Computed values

## diamond (111) contacted by TiB2
r2SCAN with HSE06 band edges results
remark: this method failed its lab check
Ec − EF at the interface: 3.88 eV
EF − Ev at the interface: 1.41 eV

## NbSe2 (0001) [P6_3/mmc]/La2O3 (0001) [P-3m1] contact
r2SCAN+rVV10 with HSE06 band edges results
remark: this method failed a lab check: a barrier's change between two metals on one substrate
Ec − EF at the interface: 4.40 eV
EF − Ev at the interface: 0.87 eV

## NiSi2 on Si(111), with segregated W
r2SCAN with HSE06 band edges results
remark: this method failed its lab check
Ec − EF at the interface: 0.64 eV
EF − Ev at the interface: 0.48 eV

## GaAs (001) contacted by ZrPd3
r2SCAN with HSE06 band edges results
remark: this method failed its lab check
Ec − EF at the interface: 0.71 eV
EF − Ev at the interface: 0.52 eV